First-principles data

Compound; System; Method; Remark; Result
gas-phase addition pathway from MoO₂Cl₂ + N₂H₄ to MoO(NH₂NH)(OH)Cl₂; -; ωB97X-D3(BJ); -; "activation entropy at 298 K and 1 bar relative to the separated reactants on the singlet surface -180.0 J/(mol K); ZPE correction to the singlet barrier height measured from the isolated reactants -4.3 kJ mol⁻¹"
Br transfer from adsorbed Al(N(CH₃)₂)3Br to the Al-terminated Al₃Ta(110) surface to leave adsorbed Al(N(CH₃)₂)3; -; RPBE//rev-vdW-DF2; this method puts whole depositions too far uphill; reaction energy with each species adsorbed separately -0.67 eV
wurtzite Al₀.₇₅Sc₀.₂₅N containing 12.5 at.% gadolinium relative to total cations; 0 GPa, one Al₃₀Sc₁₂Gd₆N₄₈ quasirandom supercell, spatially uniform +P to −P switching through P6_3/mmc; r²SCAN+rVV10; "this method missed its lab check; real films switch at far lower fields"; "intrinsic coercive field from the maximum slope of the switching path, forward 16.7 MV/cm; intrinsic coercive field for backward switching, from the steepest slope of the energy path 17.1 MV/cm"
clean Ru(0001); "reaction [C4H8S]H* + RuO4 → [C4H8S]ORuO2(OH)* at a full inhibitor layer of butanethiol (bound by BuSH → C4H9S* + ½ H2; 5.7 per nm²), 1.57 nm² supercell, gas pressure 10 Pa"; transition-state theory on r²SCAN+rVV10; "not checked against measurements; each molecule is taken to wait as the bound ion; the adsorbed precursor is ionized, so this holds only at about one per cell; with estimated vibrations"; "log10 of the site-normalized net reaction rate in s⁻¹ at 150 °C, with competing channels neglected -4.5; log10 of the site-normalized net reaction rate in s⁻¹ at 250 °C, with competing channels neglected -2.0; log10 of the site-normalized net reaction rate in s⁻¹ at 350 °C, with competing channels neglected -1.6"
Cu(111) with one Cu atom 2.1 Å below the surface replaced by N; structural relaxation displaces nitrogen from the site; BEEF-vdW on rescaled rev-vdW-DF2 geometries; the same calculation in rev-vdW-DF2 missed its lab check on pure metals; "substitution energy of N for Cu (N referenced to gas-phase NH₃ minus 3/2 H₂, Cu to solid Cu) 3.33 eV; segregation energy E_seg with respect to the same type of site at a depth of 4.1 Å (negative if this site is favoured) -0.22 eV"
L12 Al₃Sc Σ5 (310)[001] STGB containing Sc substituted for Al; 0.95 solute atoms/nm²; LAK + Landauer transport; "the same calculation in r2SCAN missed its lab check on pure metals' clean boundaries; may not be converged"; "solute-induced increase in specific grain boundary resistance 0.12 fΩ m²; area-specific resistance 1.93 fΩ m²; average electron reflection coefficient 52.7 %; area-normalized Landauer conductance 0.2731 ×10¹⁵ S/m²"
non-crystalline In–Ga–Zn oxide with [In]:[Ga]:[Zn] = 2:1:1; "In atom (bonded to 6 O; 3.88 Å from the defect) at interstitial H (charge -1; as H on metal; nearest metals In at 1.9 Å, In at 2.0 Å, Ga at 3.2 Å, Ga at 3.3 Å and In at 3.3 Å)"; r²SCAN; "such values missed their lab check, which had only other elements; a learned potential made the glass; usually not the lowest form at this charge"; "indium-115 quadrupolar coupling C_Q 316 MHz; EFG asymmetry parameter η 0.85"
ferroelectric orthorhombic hafnium dioxide; Ta on the Hf site, ground-state structure at each charge state q; DD-r²SCAN; "the supercell may bias an open shell's anisotropy; not checked against measurements"; "P_min (q = -1, EF at VBM), lowest principal value of the elastic dipole tensor Pij (P > 0 for expansion) 0.0 eV; intermediate principal value of the elastic dipole tensor (positive = expansive) for charge state -1, Fermi level at the VBM 3.7 eV; P1 in the -1 charge state for EF = Ev (elastic dipole principal values ordered P1 ≥ P2 ≥ P3, positive for dilatation of the crystal) 5.7 eV"
gas-phase reaction HfCl4 + Si(OCH3)(OSiH3)3 → Hf(CH3O)Cl3 + SiCl(OSiH3)3; "second reactant: a molecular model of a methoxy group; surface modeled: silica"; transition-state theory with Eckart tunneling on PW6B95-D3(BJ)//ωB97X-D3(BJ); "not checked against measurements; another of the model's groups binds in the highest saddle, which may lie too low; overstated, as the saddle lies below the reactants"; "log10 rate constant (cm3 molecule-1 s-1, 100 °C, high-P limit) -17.3; log10 rate constant (cm3 molecule-1 s-1, 200 °C, high-P limit) -17.3; log10 rate constant (cm3 molecule-1 s-1, 300 °C, high-P limit) -17.2; log10 rate constant (cm3 molecule-1 s-1, 400 °C, high-P limit) -17.1"
[Mn(C₃H₄N₂)(H₂O)₅]²⁺ in aqueous solution; "octahedral, sextet, ligand bound by 1 ring N, protonated at ring N; ligand, in any protonation state: pyrazole"; B3LYP-D4/C-PCM with no outer waters; -; "bond distance between the manganese centre and the N donor in the ligand ring 2.186 Å; minimum Mn–O(H2O) bond distance 2.218 Å; Mn–H2O bond length (max) 2.248 Å"
Ti-doped wurtzite Al₀.₆₇Sc₀.₃₃N with Ti on 6.25% of cation sites and charge-compensating vacancies on 2.08% of cation sites; no applied stress, one SQS realization with cell contents Al₂₈Sc₁₆Ti₃N₄₈; r²SCAN+rVV10; not checked against measurements; "lattice constant a 3.316 Å; c-axis lattice parameter 4.831 Å"
the aqueous cleavage of the Si-Cl bond of Si(OSiH3)3-Cl (a cluster model of SiO2 with leftover Cl) by water; 3 further explicit waters, in pure water, direct path with no adduct; ωB97M-V/C-PCM//B3LYP-D4; this method missed its lab check; "reactant-complex free energy at 25 °C, referenced to the free reactants 31.5 kJ mol⁻¹; G(TS) − G(separated reactants) for Si–O bond making, Si–Cl bond breaking and 2 H transfers at 25 °C 47.7 kJ mol⁻¹; Gibbs free energy change from the separated reactants to the product complex at 25 °C -6.9 kJ mol⁻¹"